First-principles data

orthorhombic NbHf2TiO8 in Pmmm, #47 / PBE (remark: doubtful) / D(E) averaged from about 0.4 eV below to about 0.4 eV above EF 0.302 states/eV per atom
trigonal InPtY in P31m, #157, neutral vacancy on the Pt sublattice (V_Pt) (next to 3 In and 6 Y), 27-atom cell / PBEsol / D(E) averaged from about 0.4 eV below to about 0.4 eV above EF 0.629 states/eV per atom
Cr4MoW3N8 in P-3m1 / PBE (remark: doubtful) / D(E) averaged from about 0.4 eV below to about 0.4 eV above EF 0.675 states/eV per atom
Ir3Ge7-type Mo3Sb7, Sn-for-Sb substitution (Sn_Sb) (7-fold site), 3.57% Sn / LDA / D(E) averaged from about 0.4 eV below to about 0.4 eV above EF 0.851 states/eV per atom
A15 Ti3Ir in Pm-3n / PBE / D(E) averaged from about 0.4 eV below to about 0.4 eV above EF 1.328 states/eV per atom
orthorhombic MoWTa2S8 in Pmm2, #25, Cl-for-S substitution (Cl_S) (next to 1 Mo and 2 Ta), 12.5% Cl / LDA / D(E) averaged from about 0.4 eV below to about 0.4 eV above EF 0.231 states/eV per atom
cubic Zr4C3N in Pm-3m, #221, neutral vacancy on the C sublattice (V_C), 32-atom cell / PBEsol / D(E) averaged from about 0.4 eV below to about 0.4 eV above EF 0.234 states/eV per atom
trigonal GaBBi2 in P3m1, #156 / PBE / D(E) averaged from about 0.4 eV below to about 0.4 eV above EF 0.232 states/eV per atom
B2 MnNi / PBEsol / D(E) averaged from about 0.4 eV below to about 0.4 eV above EF 0.787 states/eV per atom / degree of spin polarisation around EF -40.41 % / highest spin magnetic moment among all atomic sites 3.428 Bohr magnetons
hexagonal Hg2Mg3Li3 in P-6m2, #187, Al-for-Hg substitution (Al_Hg) (site 2 of 2), 1 in 6 / PBE (remark: doubtful) / D(E) averaged from about 0.4 eV below to about 0.4 eV above EF 0.334 states/eV per atom
trigonal PdTeSe in P3m1, #156, P-for-Se substitution (P_Se), 16.7% P / PBEsol / D(E) averaged from about 0.4 eV below to about 0.4 eV above EF 0.432 states/eV per atom
Fe4STe3 in Fmm2 / PBE / D(E) averaged from about 0.4 eV below to about 0.4 eV above EF 0.777 states/eV per atom / degree of spin polarisation around EF 2.32 % / highest spin magnetic moment among all atomic sites 1.808 Bohr magnetons
monoclinic PbSnSi4C5Ge in Cm, #8 / LDA / D(E) averaged from about 0.4 eV below to about 0.4 eV above EF 0.109 states/eV per atom
double perovskite OsNaBa2O6 / r2SCAN (remark: doubtful) / D(E) averaged from about 0.4 eV below to about 0.4 eV above EF 0.336 states/eV per atom / degree of spin polarisation around EF 81.90 % / highest spin magnetic moment among all atomic sites 0.450 Bohr magnetons
hexagonal WNbS4 in P-6m2, #187, neutral vacancy on the S sublattice (V_S) (next to 3 W), 24-atom cell / GFN1-xTB (tight binding) / D(E) averaged from about 0.4 eV below to about 0.4 eV above EF 0.522 states/eV per atom
orthorhombic MnOF in Pnma, #62 / r2SCAN+rVV10 / D(E) averaged from about 0.4 eV below to about 0.4 eV above EF 0.151 states/eV per atom / degree of spin polarisation around EF 100 % / highest spin magnetic moment among all atomic sites 3.795 Bohr magnetons